r2SCAN run on AgAu3 [I4/mmm] finished: unscreened intraband plasma energy = 8.37 eV, unscreened plasma energy (minimum over polarisation directions) = 8.29 eV, Q_LSP (−ε′/ε″) at 633 nm = 6.6, solar energy absorption of an opaque layer = 19 %, visible transmittance T_vis at a film thickness of 10 nm = 64 %, energy width ΔE of the hyperbolic window = 0.00 eV